Simulation summary

At the r2SCAN on r2SCAN+rVV10 geometries level, a surface W atom (bonded to 10 W, and to C and S of the adsorbate; 0.1 Å above the adsorbate-free surface's top heavy atom) beside reacted thiophene (split into C4H4 (on W) and S (on W)) on bare W(110) (coverage 0.88 per nm²) (remark: other products may be lower) shows a Bader effective charge of tungsten in the ground state of 0.52 e and a QTAIM charge of W in the presence of the core hole, including the hole's charge of -0.07 e.

At the DFT-r2SCAN level, O on Se's site in 2H-WSe2 (space group P63/mmc) (2H polytype, at the measured lattice, charge 0, atom: W with 1 O at 2.08 Å and 5 Se at 2.52 to 2.54 Å, 2.1 Å from the defect) shows a ground-state partial charge on tungsten from Bader analysis of 1.28 e and a defect-induced change in the Bader charge on tungsten of 0.18 e.